When Fe2LaPN in Cmcm, no. 63 is calculated with SOGGA, the electronic DOS in a window of about ±0.2 eV centered on the Fermi energy is 0.674 states/eV per atom.

When SnCu3 in I4/mmm, no. 139 is calculated with r²SCAN+SOC, the electronic DOS in a window of about ±0.2 eV centered on the Fermi energy is 0.224 states/eV per atom and the avg. Fermi velocity v_F is 10.18 10⁵ m/s.

When a Co2Fe(001) slab in C2/m, no. 12 (11.9 Å slab) is calculated with HSE, the electronic DOS in a window of about ±0.2 eV centered on the Fermi energy is 0.344 states/eV per atom, the near-E_F spin polarization is -35.81 % and the maximum local spin moment is 3.191 μB.

When the (10-10) surface of Ti3Co2Al3 in P-62m (5.8 Å film) is calculated with r²SCAN, the electronic DOS in a window of about ±0.2 eV centered on the Fermi energy is 0.947 states/eV per atom.